DFT-r2SCAN run on In9Ni13 (C2/m, #12) finished: E_form = -0.13 eV atom⁻¹
DFT-r2SCAN run on GaIn2AuBa (I4mm, #107) finished: C11 = 93.6 GPa, C12 = 23.8 GPa, C13 = 45.7 GPa, C33 = 92.8 GPa, C44 = 36.1 GPa, C66 = 27.8 GPa
r2SCAN+rVV10 run on Na2PuSnCl8 (P2/m) finished: electron DOS mass mde = 7.2 m_e, effective density of states in the conduction band at 300 K = 4.8e+20 cm^-3, energy distance to the next-lowest conduction band with the same spin orientation = 0.03 eV, effective mass (holes) = 1.5 m_e, valence band DOS mass = 5.4 m_e, effective density of states at the valence band edge at 300 K = 3.2e+20 cm^-3
DFT-r2SCAN run on SnBaGe (P3m1, #156) finished: C11 = 83.3 GPa, C12 = 23.3 GPa, C13 = 26.7 GPa, C33 = 58.6 GPa, C44 = 33.6 GPa, C14 = -15.3 GPa
r2SCAN+U run on Mn2KO4 (P-1, #2) finished: net spin moment = 0.00 μB/atom
DFT-r2SCAN run on Mg2Ag5Zn2 (P-6m2) finished: ħω_p = 7.79 eV, root-mean-square Fermi velocity = 12.1 ×10⁵ m/s, product of resistivity and mean free path = 10.2 ×10⁻¹⁶ Ω m², min. plasma freq. = 6.95 eV, ωp,max = 8.18 eV, resistivity × MFP along the best axis = 9.42 ×10⁻¹⁶ Ω m²
DFT-r2SCAN run on Al12Ru4Y3 (P6_3/mmc, #194) finished: nearest-neighbour bond length d(Ru–Al) = 2.38 Å, nearest-neighbour bond length d(Y–Al) = 2.94 Å
r2SCAN+rVV10 run on Pb3Te2Cl2 (C2/m) finished: Bader volume averaged over Pb sites = 26.8 Å^3, Bader volume averaged over Te sites = 46.1 Å^3, Bader volume averaged over Cl sites = 33.2 Å^3